In3PAs2 [Pm], Pm-type order, 50% pairs of dissimilar atoms | GFN1-xTB (tight binding) | energy relative to the Pm order with 44% unlike pairs -1.386 meV/atom